{"formula": "clean (0001) surface of cobalt", "case": "Si atom (in H5NSi3; bonded to 2 H and N, and to 3 Co of the surface; one of 2 alike) of reacted trisilylamine (split into H8NSi3 (on Co) and H (on Co)), coverage 1.19 per nm²", "xc": "PBEsol ΔSCF on r2SCAN+rVV10 geometries", "remark": "its lab check passed, but had no case like this; other products may be lower", "E_B(Si 2p3/2) (E_F = 0, calibrated to one experimental line) [eV]": 100.09}
{"formula": "Si3N4(0001) (β phase, NH2: 6.0 nm⁻², NH: 6.0 nm⁻²)", "case": "surface Si atom (bonded to 3 N, and to F of the adsorbate; 1.5 Å below the adsorbate-free surface's top heavy atom) beside reacted F2 (split into FH2N (with NH2 from the slab, with no bond to the surface) and F (on Si)), coverage 0.67 per nm²", "xc": "HSE06 ΔSCF on r2SCAN+rVV10 geometries", "remark": "its lab check passed, but had no case like this; other products may be lower", "Si 2p3/2 core ionization energy (relative to the vacuum level of the surface with no adsorbate, calibrated using one experimental peak) [eV]": 105.43, "Si 2p3/2 binding energy shift relative to the substrate peak [eV]": 0.75}
{"formula": "(2×1)-reconstructed Si(100) surface with each dimer atom capped by one Cl", "case": "surface Si atom (bonded to Cl and 2 Si, and to S of the adsorbate; 1.9 Å below the adsorbate-free surface's top heavy atom; one of 2 alike) beside adsorbed atomic S, coverage 0.85 per nm²", "xc": "HSE06 ΔSCF on r2SCAN+rVV10 geometries", "remark": "its lab check passed, but had no case like this; a bond of the surface opens", "Si 2p3/2 core ionization energy (relative to the vacuum level of the surface with no adsorbate, calibrated using one experimental peak) [eV]": 106.37, "Si 2p3/2 binding energy shift relative to the substrate peak [eV]": 1.30}
{"formula": "adsorbate-free (111) surface of CoSi2 with Si/Co/Si as its top three atomic layers", "case": "surface Si atom (bonded to 3 Co and 3 Si, and to O of the adsorbate; 0.1 Å below the adsorbate-free surface's top heavy atom) beside reacted CF3COOH (split into OH (on Co and Si) and C2F3O (on Co and Si)), coverage 0.91 per nm²", "xc": "RPBE ΔSCF on r2SCAN+rVV10 geometries", "remark": "its lab check passed, but had no case like this; other products may be lower", "E_B(Si 2p3/2) (E_F = 0, calibrated to one experimental line) [eV]": 99.81, "Si 2p3/2 binding energy shift relative to the substrate peak [eV]": 0.31}
{"formula": "α-cristobalite SiO2(101) with OSiMe3 and OH coverages of 2.4 and 2.4 nm⁻²", "case": "surface Si atom (bonded to O and 2 C, and to O of the adsorbate; 1.4 Å below the adsorbate-free surface's top heavy atom) beside reacted acetic acid (turned into C3H7O2 (with CH3 from the slab, on Si)), coverage 0.61 per nm²", "xc": "HSE06 ΔSCF on r2SCAN+rVV10 geometries", "remark": "its lab check passed, but had no case like this; one of several forms of this termination; other products may be lower", "Si 2p3/2 core ionization energy (relative to the vacuum level of the surface with no adsorbate, calibrated using one experimental peak) [eV]": 106.55, "Si 2p3/2 binding energy shift relative to the substrate peak [eV]": -1.32}
{"formula": "hydrogen-passivated Si0.5Ge0.5(100)-2×1 surface (one H on each dimer atom)", "case": "surface Si atom (bonded to Si and Ge, and to 2 F of the adsorbate; level with the adsorbate-free surface's top heavy atom) beside reacted SF6 (split into F4S (with no bond to the surface) and 2 × F (on Si)), coverage 0.82 per nm²", "xc": "HSE06 ΔSCF on r2SCAN+rVV10 geometries", "remark": "its lab check passed, but had no case like this; one random arrangement of the alloy; other products may be lower", "Si 2p3/2 core ionization energy (relative to the vacuum level of the surface with no adsorbate, calibrated using one experimental peak) [eV]": 106.29, "Si 2p3/2 binding energy shift relative to the substrate peak [eV]": 2.28}
{"formula": "Ru(0001) surface with a 1/4 ML p(2×2) oxygen adlayer in hcp hollow sites", "case": "Si atom (bonded to 4 O) of intact adsorbed Si(OEt)4, coverage 0.99 per nm²", "xc": "RPBE ΔSCF on r2SCAN+rVV10 geometries", "remark": "its lab check passed, but had no case like this; the hole is probably overscreened in this small cell", "E_B(Si 2p3/2) (E_F = 0, calibrated to one experimental line) [eV]": 102.76}
{"formula": "clean (10-10) surface of AlN", "case": "Si atom (in C4H12NSi; bonded to 2 C and N, and to N of the surface) of reacted SiMe3(NMe2) (split into C4H12NSi (on Al and N) and CH3 (on Al)), coverage 1.08 per nm²", "xc": "PBEsol ΔSCF on r2SCAN+rVV10 geometries", "remark": "its lab check passed, but had no case like this; other products may be lower", "Si 2p3/2 core ionization energy (relative to the vacuum level of the surface with no adsorbate, calibrated using one experimental peak) [eV]": 106.25}
{"formula": "gaseous tetrakis(isocyanato)silane (Si(NCO)4)", "case": "Si atom (bonded to 4 N), isolated molecule", "xc": "HSE06 ΔSCF on r2SCAN+rVV10 geometries", "Si 2p3/2 ionization potential (IP, relative to vacuum, aligned to one experimental line) [eV]": 109.89, "shift in Si 2p3/2 core ionisation energy relative to silicon attached to 4 H in SiH4 gas [eV]": 2.79}
{"formula": "clean (110) surface of NiAl", "case": "Si atom (bonded to O and 3 C) of intact adsorbed SiMe3(OMe), coverage 1.08 per nm²", "xc": "r2SCAN ΔSCF on r2SCAN+rVV10 geometries", "remark": "its lab check passed, but had no case like this; the hole is probably overscreened in this small cell", "E_B(Si 2p3/2) (E_F = 0, calibrated to one experimental line) [eV]": 101.78}
{"formula": "bare non-crystalline InGaZnO4", "case": "Si atom (in Cl3Si; bonded to 3 Cl, and to O of the surface) of reacted SiCl4 (split into Cl3Si (on O and Zn) and Cl (on Ga)), coverage 0.86 per nm²", "xc": "PBEsol ΔSCF on r2SCAN+rVV10 geometries", "remark": "its lab check passed, but had no case like this; one small patch, and a learned potential made the glass; other products may be lower", "Si 2p3/2 core ionization energy (relative to the vacuum level of the surface with no adsorbate, calibrated using one experimental peak) [eV]": 108.88}
{"formula": "clean (111) surface of rhodium", "case": "Si atom (in C4H13NSi2; bonded to N and 3 C) of reacted SiMe3(NHSiMe3) (split into C4H13NSi2 (on Rh) and 2 × CH3 (on Rh)), coverage 1.01 per nm²", "xc": "PBEsol ΔSCF on r2SCAN+rVV10 geometries", "remark": "its lab check passed, but had no case like this; other products may be lower; the hole is probably overscreened in this small cell", "E_B(Si 2p3/2) (E_F = 0, calibrated to one experimental line) [eV]": 100.82}